interstitial N in the Rh(111) subsurface, the most weakly bound atom of an adsorbed layer of 10.6 N atoms/nm² (6 per cell), with the others left on the surface, most stable site 2.15 to 4.3 Å deep | rev-vdW-DF2 | largest atomic displacement in the host lattice caused by all the cell's nitrogen atoms together 0.46 Å | energy needed to deform the host lattice to accommodate all N atoms in the cell 1.88 eV